DFT results

| Compound | Symmetry | System | Functional | Volume [Å³/atom] |
|---|---|---|---|---|
| Ni₄Pt₄Cu | I4/mmm, No. 139 | (110)-plane biaxial strain: +1.5% | MACE-MPA-0 (machine-learned potential) | 13.5 |
| MoCoSi | P4/nmm, No. 129 | - | PBEsol | 12.4 |